Calculated properties

harmonic transition-state theory on rev-vdW-DF2 run on reaction Pt(CH3)3(Cp)* → Pt(cyclo[CCHCHCHCH])(CH3)3* + H* on Si-terminated PtSi(011) (axes b < a < c) precovered with 3.8 N(CH3)2 per nm², surface cell area 1.58 nm² (remark: this method missed its lab check on clean surfaces' barriers; may be too fast, as any rise to the separated fragments isn't counted) finished: log10 of the forward rate constant in s⁻¹ (200 °C) = 2.4, log10 of the forward rate constant in s⁻¹ (300 °C) = 4.1, log10 of the forward rate constant in s⁻¹ (400 °C) = 5.2, log10 of the reaction probability per collision from the gas (300 °C, if the layer doesn't block it) = -10.0
harmonic transition-state theory on rev-vdW-DF2 run on reaction Al(CH3CH(CH2)CH3)Cl* → Al(CH3CH(CH2)CH3)* + Cl* on Al/Cu-terminated θ-CuAl2(101) (remark: this method missed its lab check on barriers) finished: log10 of the forward rate constant in s⁻¹ (200 °C) = 8.9, log10 of the forward rate constant in s⁻¹ (300 °C) = 9.6, log10 of the forward rate constant in s⁻¹ (400 °C) = 10.1, log10 of the backward rate constant in s⁻¹ (300 °C, per site at unit coverages) = 9.8
harmonic transition-state theory on RPBE//rev-vdW-DF2 run on HCOOH* → CHOH* + O* on Ru(0001) with 9.8 × 10¹⁴ O atoms/cm² present beforehand, surface cell area 1.02 nm² (remark: the barrier may be too high, as the path starts above the reactants' lowest state) finished: log10 of the forward rate constant in s⁻¹ (200 °C) = -5.4, log10 of the forward rate constant in s⁻¹ (300 °C) = -2.4, log10 of the forward rate constant in s⁻¹ (400 °C) = -0.2, log10 of the backward rate constant in s⁻¹ (300 °C, per site at unit coverages) = 5.2, log10 of the reaction probability per collision from the gas (300 °C, if the layer doesn't block it) = -18.7
harmonic transition-state theory on optB88-vdW//rev-vdW-DF2 run on surface reaction H2O2* → OOH* + H* over Rh(111) in the presence of 1.9 adsorbed acac groups per nm², 1.57 nm² cell, acac: acetylacetonate (remark: the same calculation in rev-vdW-DF2 missed its lab check on clean surfaces' barriers; an adsorbed state may be short-lived; only an estimate, as no saddle converged; may be too fast, as any rise to the separated fragments isn't counted; a reactant or product has no intact minimum; further bonds break past the saddle) finished: log10 of the forward rate constant in s⁻¹ (200 °C) = 8.7, log10 of the forward rate constant in s⁻¹ (300 °C) = 9.5, log10 of the forward rate constant in s⁻¹ (400 °C) = 10.0
harmonic transition-state theory on optB88-vdW//rev-vdW-DF2 run on elementary step N2O* → NO* + N* on O-covered Ir(111) with 9.7 preadsorbed O atoms per nm², surface cell area 1.03 nm² (remark: the same calculation in rev-vdW-DF2 missed its lab check on clean surfaces' barriers; the layer rearranges into a higher form than its reference, and a lower one may exist; the search may have missed a lower arrangement of the layer) finished: log10 of the forward rate constant in s⁻¹ (200 °C) = -4.6, log10 of the forward rate constant in s⁻¹ (300 °C) = -1.9, log10 of the forward rate constant in s⁻¹ (400 °C) = 0.0, log10 of the backward rate constant in s⁻¹ (300 °C, per site at unit coverages) = 6.9, log10 of the reaction probability per collision from the gas (300 °C, if the layer doesn't block it) = -13.7
harmonic transition-state theory on optB88-vdW//rev-vdW-DF2 run on elementary step CH2* + * → CH* + H* on NiAl(100) with Al termination (remark: the same calculation in rev-vdW-DF2 missed its lab check on barriers) finished: log10 of the forward rate constant in s⁻¹ (200 °C) = -2.6, log10 of the forward rate constant in s⁻¹ (300 °C) = 0.3, log10 of the forward rate constant in s⁻¹ (400 °C) = 2.3, log10 of the backward rate constant in s⁻¹ (300 °C, per site at unit coverages) = -0.8
harmonic transition-state theory on rev-vdW-DF2 run on the reaction RhCl3* + H* → RhCl2* + HCl* on Al/Rh-terminated RhAl(110) precovered with 11.9 H per nm², 1.01 nm² cell (remark: this method missed its lab check on clean surfaces' barriers; it may split as it lands; the layer rearranges into a higher form than its reference, and a lower one may exist; may be too fast, as any rise to the separated fragments isn't counted) finished: log10 of the forward rate constant in s⁻¹ (200 °C, per site at unit coverages) = -4.2, log10 of the forward rate constant in s⁻¹ (300 °C, per site at unit coverages) = -1.1, log10 of the forward rate constant in s⁻¹ (400 °C, per site at unit coverages) = 1.1
harmonic transition-state theory on r2SCAN+rVV10//rev-vdW-DF2 run on dissociation of adsorbed CH3NCH2 into CH3NCH* and H* on Al-terminated ZrAl3(110) (D0₂₃ structure) (remark: the same calculation in rev-vdW-DF2 missed its lab check on barriers) finished: log10 of the forward rate constant in s⁻¹ (200 °C) = 6.9, log10 of the forward rate constant in s⁻¹ (300 °C) = 8.0, log10 of the forward rate constant in s⁻¹ (400 °C) = 8.8, log10 of the backward rate constant in s⁻¹ (300 °C, per site at unit coverages) = 4.5, log10 of the reaction probability per collision from the gas (300 °C) = 0.0
harmonic transition-state theory on r2SCAN+rVV10//rev-vdW-DF2 run on Mo(C6H6)(CO)3* → Mo(CO)3* + C6H6* on CO-precovered Mo(110) (9.1 CO/nm²), surface cell area 1.75 nm² (remark: the same calculation in rev-vdW-DF2 missed its lab check on clean surfaces' barriers; only an estimate, as no saddle converged; may be too fast, as any rise to the separated fragments isn't counted) finished: log10 of the forward rate constant in s⁻¹ (200 °C) = -45.9, log10 of the forward rate constant in s⁻¹ (300 °C) = -35.7, log10 of the forward rate constant in s⁻¹ (400 °C) = -28.4, log10 of the reaction probability per collision from the gas (300 °C, if the layer doesn't block it) = -10.4
harmonic transition-state theory on r2SCAN+rVV10//rev-vdW-DF2 run on step SiH4* + F* -> SiH3* + HF* on Si-terminated tetragonal MoSi2(112) at 16.9 F per nm² precoverage, surface cell area 1.24 nm² (remark: the same calculation in rev-vdW-DF2 missed its lab check on clean surfaces' barriers; the surface itself rearranges; the layer has a lower arrangement that the search missed; the layer rearranges into a lower form than its reference; may include a further rebuilding of the surface; the barrier may be too low, as DFT didn't follow the whole path) finished: log10 of the forward rate constant in s⁻¹ (200 °C, per site at unit coverages) = -16.8, log10 of the forward rate constant in s⁻¹ (300 °C, per site at unit coverages) = -11.6, log10 of the forward rate constant in s⁻¹ (400 °C, per site at unit coverages) = -8.0
harmonic transition-state theory on r2SCAN+rVV10//rev-vdW-DF2 run on reaction H2* → 2 H* on Ni-terminated δ-Ni2Si(100) (axes b < a < c) precovered with 5.7 SiCl per nm², surface cell area 1.05 nm² (remark: the same calculation in rev-vdW-DF2 missed its lab check on clean surfaces' barriers) finished: log10 of the forward rate constant in s⁻¹ (200 °C) = 12.4, log10 of the forward rate constant in s⁻¹ (300 °C) = 12.5, log10 of the forward rate constant in s⁻¹ (400 °C) = 12.6, log10 of the backward rate constant in s⁻¹ (300 °C, per site at unit coverages) = 10.4, log10 of the reaction probability per collision from the gas (300 °C, if the layer doesn't block it) = -0.1
harmonic transition-state theory on RPBE//rev-vdW-DF2 run on CH2OH(a) → CH2(a) + OH(a), CoSi2(110), Co/Si termination finished: log10 of the forward rate constant in s⁻¹ (200 °C) = 9.0, log10 of the forward rate constant in s⁻¹ (300 °C) = 9.7, log10 of the forward rate constant in s⁻¹ (400 °C) = 10.3, log10 of the backward rate constant in s⁻¹ (300 °C, per site at unit coverages) = -3.6
harmonic transition-state theory on rev-vdW-DF2 run on the reaction SiCl2I* → SiCl2* + I* on Si-terminated Mo5Si3(110) (remark: this method missed its lab check on barriers; the saddle is mainly another motion than the bond's breaking) finished: log10 of the forward rate constant in s⁻¹ (200 °C) = 10.9, log10 of the forward rate constant in s⁻¹ (300 °C) = 11.2, log10 of the forward rate constant in s⁻¹ (400 °C) = 11.4, log10 of the backward rate constant in s⁻¹ (300 °C, per site at unit coverages) = 0.8
harmonic transition-state theory on rev-vdW-DF2 run on reaction Al(acac)(CH3)2* → Al(acac)(CH3)* + CH3* on Al/Ru-terminated RuAl(110), acac: acetylacetonate (remark: this method missed its lab check on barriers) finished: log10 of the forward rate constant in s⁻¹ (200 °C) = 12.2, log10 of the forward rate constant in s⁻¹ (300 °C) = 12.3, log10 of the forward rate constant in s⁻¹ (400 °C) = 12.3, log10 of the backward rate constant in s⁻¹ (300 °C, per site at unit coverages) = 10.9, log10 of the reaction probability per collision from the gas (300 °C) = 0.0
harmonic transition-state theory on optB88-vdW//rev-vdW-DF2 run on reaction SiH* → H* + Si* on Si-terminated Mo3Si(110) precovered with 8.9 C per nm², surface cell area 1.35 nm² (remark: the same calculation in rev-vdW-DF2 missed its lab check on clean surfaces' barriers; the surface itself rearranges; the layer rearranges into a higher form than its reference, and a lower one may exist; the barrier may be far too high, as the path may not begin at the reactant's lowest pose; may include a further rebuilding of the surface) finished: log10 of the forward rate constant in s⁻¹ (200 °C) = 2.5, log10 of the forward rate constant in s⁻¹ (300 °C) = 4.4, log10 of the forward rate constant in s⁻¹ (400 °C) = 5.6
harmonic transition-state theory on r2SCAN+rVV10//rev-vdW-DF2 run on the reaction NiO(tmeda)* → Ni(tmeda)* + O* on Ni(111), tmeda: tetramethylethylenediamine (remark: the same calculation in rev-vdW-DF2 missed its lab check on barriers; the saddle has no imaginary mode on a rigid slab) finished: log10 of the forward rate constant in s⁻¹ (200 °C) = 12.7, log10 of the forward rate constant in s⁻¹ (300 °C) = 12.9, log10 of the forward rate constant in s⁻¹ (400 °C) = 13.1, log10 of the backward rate constant in s⁻¹ (300 °C, per site at unit coverages) = 13.1
harmonic transition-state theory on rev-vdW-DF2 run on the reaction AlH2(dmap)* → AlH(dmap)* + H* on Al-terminated Ni2Al3(10-11), dmap: 1-dimethylamino-2-propoxide (remark: this method missed its lab check on barriers) finished: log10 of the forward rate constant in s⁻¹ (200 °C) = 8.4, log10 of the forward rate constant in s⁻¹ (300 °C) = 9.3, log10 of the forward rate constant in s⁻¹ (400 °C) = 9.9, log10 of the backward rate constant in s⁻¹ (300 °C, per site at unit coverages) = 9.2, log10 of the reaction probability per collision from the gas (300 °C) = 0.0
harmonic transition-state theory on optB88-vdW//rev-vdW-DF2 run on decomposition of AlH(CH3)2* to Al(CH3)2* + H* over Al/Sc-terminated Al3Sc(111) in the presence of coadsorbed N(CH3)2 (4.3 nm⁻²), surface cell area 1.16 nm² (remark: the same calculation in rev-vdW-DF2 missed its lab check on clean surfaces' barriers) finished: log10 of the forward rate constant in s⁻¹ (200 °C) = 9.9, log10 of the forward rate constant in s⁻¹ (300 °C) = 10.4, log10 of the forward rate constant in s⁻¹ (400 °C) = 10.7, log10 of the backward rate constant in s⁻¹ (300 °C, per site at unit coverages) = 10.4
harmonic transition-state theory on rev-vdW-DF2 run on reaction NbCp2* → Nb(Cp)* + (Cp)* on Si-terminated NbSi2(10-12) (remark: this method missed its lab check on barriers; an adsorbate's ring lies on the surface, and has nearly left its metal) finished: log10 of the forward rate constant in s⁻¹ (200 °C) = 11.3, log10 of the forward rate constant in s⁻¹ (300 °C) = 11.7, log10 of the forward rate constant in s⁻¹ (400 °C) = 11.9
harmonic transition-state theory on RPBE//rev-vdW-DF2 run on bond-scission step SiH3N(C(CH3)(NCH3))(CH3)* -> SiH2N(C(CH3)(NCH3))(CH3)* + H* on Ni/Si-terminated NiSi(010) in the b < a < c axis setting (remark: it probably has a faster way to split) finished: log10 of the forward rate constant in s⁻¹ (200 °C) = 7.8, log10 of the forward rate constant in s⁻¹ (300 °C) = 8.6, log10 of the forward rate constant in s⁻¹ (400 °C) = 9.2, log10 of the backward rate constant in s⁻¹ (300 °C, per site at unit coverages) = 4.8, log10 of the reaction probability per collision from the gas (300 °C) = -7.8
harmonic transition-state theory on r2SCAN+rVV10//rev-vdW-DF2 run on elementary step SiCl4* → SiCl3* + Cl* on the Si termination of TaSi2(10-12) at 17.7 nm⁻² Ta precoverage, surface cell area 1.53 nm² (remark: the same calculation in rev-vdW-DF2 missed its lab check on clean surfaces' barriers; the surface itself rearranges; an adsorbed state may be short-lived; it may split as it lands; the layer has a lower arrangement that the search missed; the path may rise further; only an estimate, as no saddle converged; may be too fast, as any rise to the separated fragments isn't counted; further bonds break past the saddle) finished: log10 of the forward rate constant in s⁻¹ (200 °C) = 11.6, log10 of the forward rate constant in s⁻¹ (300 °C) = 11.8, log10 of the forward rate constant in s⁻¹ (400 °C) = 12.0
harmonic transition-state theory on RPBE//rev-vdW-DF2 run on reaction HfH(cyclo[CCHCHCHCH])(NH)* → HfH(cyclo[CCHCHCHCH])* + NH* on Hf/N-terminated HfN(100) finished: log10 of the forward rate constant in s⁻¹ (200 °C) = -11.1, log10 of the forward rate constant in s⁻¹ (300 °C) = -7.0, log10 of the forward rate constant in s⁻¹ (400 °C) = -4.1, log10 of the backward rate constant in s⁻¹ (300 °C, per site at unit coverages) = 7.8
harmonic transition-state theory on optB88-vdW//rev-vdW-DF2 run on WO2Cl2* dissociation into WO2Cl* and Cl* on the Si-terminated (112) surface of tetragonal WSi2 with 12.1 preadsorbed O atoms per nm², surface cell area 1.24 nm² (remark: the same calculation in rev-vdW-DF2 missed its lab check on clean surfaces' barriers; the surface itself rearranges; the layer rearranges into a higher form than its reference, and a lower one may exist; an adsorbed state may be short-lived; it may split as it lands; the saddle has no imaginary mode on a rigid slab; may include a further rebuilding of the surface; may be too fast, as any rise to the separated fragments isn't counted) finished: log10 of the forward rate constant in s⁻¹ (200 °C) = 0.4, log10 of the forward rate constant in s⁻¹ (300 °C) = 2.4, log10 of the forward rate constant in s⁻¹ (400 °C) = 3.9
harmonic transition-state theory on optB88-vdW//rev-vdW-DF2 run on *CH3N(CH2)CH2 → *CH3N(CH)CH2 + *H over Pt(111) (remark: the same calculation in rev-vdW-DF2 missed its lab check on barriers) finished: log10 of the forward rate constant in s⁻¹ (200 °C) = 6.7, log10 of the forward rate constant in s⁻¹ (300 °C) = 8.1, log10 of the forward rate constant in s⁻¹ (400 °C) = 9.0, log10 of the backward rate constant in s⁻¹ (300 °C, per site at unit coverages) = 5.4